First-principles data

Calculations on an O atom (bonded to 2 In and 1 Ga; 3.26 Å from the defect) at an O vacancy holding one H (charge +1; as H on metal; the missing O was bonded to 1 In and 2 Ga; nearest metals Ga at 1.9 Å, In at 2.3 Å, Ga at 2.5 Å, Ga at 2.8 Å and Ga at 3.5 Å) in amorphous In-Ga oxide (In:Ga = 1:2) with r2SCAN (remark: not checked against measurements; a learned potential made the glass; without the cell's charged background, about 0.2 eV higher per unit of positive charge; with the core hole its sign may differ) yield an O 1s binding energy shift in the initial-state approximation, relative to the O mean in the pristine film of -0.37 eV and an initial-state O 1s core-level binding energy shift relative to the same atom in the defect-free structure of 0.11 eV.
Calculations on the removal of one surface atom as SnBr4(g) on hydroxylated rutile-phase SnO2(110) with 4.7 and 4.7 nm⁻² of terminal and bridging OH respectively, after substituting Br for 9.3 nm⁻² of OH (1.29 nm² cell) with r2SCAN+rVV10 (remark: not checked against measurements; an upper bound; sensitive to the slab's thickness) yield a lowest removal energy found among the sites, with any ligands supplied by the surface of 2.65 eV.
With DD-PBE0 on HSE06 geometries, we obtain for iron incorporated on the germanium sublattice in argutite (GeO2) (charge 0, spin 1, about D2h symmetry, nucleus: Fe with 6 O at 1.87 to 1.88 Å, part of the defect and with the most spin) (remark: transition-metal guests' couplings missed their lab check; the orbital term is left out, and may be large) a ⁵⁷Fe isotropic HFC constant of -15.9 MHz and an axial component T of the ⁵⁷Fe hyperfine tensor (A∥ = a_iso + 2T) of 11.8 MHz.
Calculations on TS2 for Si–N bond cleavage in Si(NHSiH3)(OH)2–NHSiH3 (silicon nitride cluster model) by HF2⁻ in water (3 further explicit waters, etchant at 1 mol/L, associative path; at this point: 2 H transfers) with B3LYP-D4/C-PCM yield a Si–N_LG distance (LG: leaving group) of 1.736 Å and a magnitude of the imaginary frequency ν‡ of 734 cm^-1.
Calculations on polar orthorhombic (Pca21) ZrO2 with La on 12.5% of the cation sites and compensating vacancies on 3.12% of the O sites (clamped to the polar phase's (001) plane at -2% biaxial strain, in its own lowest orientation, one quasi-random Zr28La4O62 cell) with PBEsol (remark: not checked against measurements; the best-oriented polar phase is strongly distorted) yield a calculated E_gap (counting any defect levels) of 3.62 eV.
Calculations on a Si atom (in SiH3; bonded to 3 H, and to 3 Cu of the surface) of the adsorbed product of the step SiH3(NiPr2) → SiH3* + NiPr2* on clean Cu(111) surface (coverage 1.14 per nm²) with PBEsol ΔSCF on r2SCAN+rVV10 geometries (remark: not checked against measurements; the product may have lower forms) yield a Si 2p3/2 CLS (reference: Si bonded to 3 H and N in SiH3(NiPr2) gas, WF of the adsorbate-free surface added) of -1.75 eV.
With rev-vdW-DF2, we obtain for the reaction Ru(acac)2(CO)2* + H* → Ru(acac)(CO)2* + Hacac* on Al-terminated RuAl(100) precovered with 11.2 H per nm² (1.61 nm² cell, Hacac: acetylacetone (enol), acac: acetylacetonate) (remark: the barrier may be too low, as DFT didn't follow the whole path; DFT didn't follow the whole path) a ruthenium-oxygen distance in the activated complex (bond being broken) of 2.40 Å, an O-H separation at the saddle point for the nascent bond of 1.35 Å, a magnitude of the imaginary frequency at the transition state in the rigid-slab approximation of 1502 cm^-1, a total net Bader charge of the adsorbed species in the TS geometry of -3.28 e and a ZPE correction to Ea,fwd of -0.07 eV.
Calculations on an O atom (bonded to 2 In, 1 Ga and 1 Zn; to 1 In, 1 Ga and 1 Zn without the defect; 2.97 Å from the defect) at an O vacancy holding one H (charge -1; as H on metal; the missing O was bonded to 1 In, 1 Ga and 1 Zn; nearest metals Ga at 1.8 Å, Zn at 2.5 Å, In at 2.6 Å, Zn at 3.0 Å and In at 3.5 Å) in amorphous phase of In-Ga-Zn-O with 4:2:3 cation stoichiometry with r2SCAN (remark: not checked against measurements; a learned potential made the glass; it may ionize in a larger cell; metals trap two of the electrons, and in HSE06 such forms are almost never as stable as charge +1; without the cell's charged background, about 0.2 eV higher per unit of positive charge; with the core hole its sign may differ) yield an O 1s binding energy shift in the initial-state approximation, relative to the O mean in the pristine film of 0.06 eV and an initial-state O 1s core-level binding energy shift relative to the same atom in the defect-free structure of 0.15 eV.